Computed values

DFT (r2SCAN) gives orthorhombic SnPbSi (Imm2) a density of states within about 0.2 eV of the Fermi energy of 0.163 states/eV per atom. PET-OMat-S (machine-learned potential) gives trigonal NbTa2Mo6 (P-31m) a B_0 of 229 GPa. DFT (PBEsol) gives hexagonal TiAgAl (P6_3/mmc) (on the lattice of TiPdAl) a lowest Γ-point phonon frequency excluding acoustic modes (imaginary reported as negative) of 84.74 cm^-1. hybrid DFT (HSE06) predicts that hexagonal HfAgZn (P-6m2) has a volume of 17.9 A^3/atom. DFT (LDA) predicts that cubic VCo3 (Pm-3m) has a formation energy of -0.28 eV/atom. PBEsol+SOC predicts that corundum-type V2O3 (R-3c) has a magnetic moment per atom of 0.48 μB per atom. r2SCAN+D3(BJ) predicts that rhombohedral LiMgH3 (R3c) (+2.25% shear strain between [11-20] and [1-100]) has a static dielectric constant of 9.7. DFT (PBEsol) predicts that BeMg3SeTeS2 (Cm) (-1.6% uniaxial strain along [010]) has an energy difference ΔE with respect to the unstrained lattice of 1.064 meV atom⁻¹ and an applied uniaxial stress (σ > 0 for tension) of -0.919 GPa.